Simulation summary

Task: estimate the PBEsol on HSE06 geometries result for a N–Zn defect pair (N_O–Zn_Al) in α-aluminium oxide (charge +1, spin 1/2, about C1 symmetry, nucleus: Al with 5 O at 1.86 to 1.96 Å and 1 N at 2.03 Å, 2.03 Å from the atom with the most spin) (remark: this charge is never the stable one).
Answer: e²qQ/h of ²⁷Al 3.25 MHz and Voronoi spin population of the atom -0.003 electrons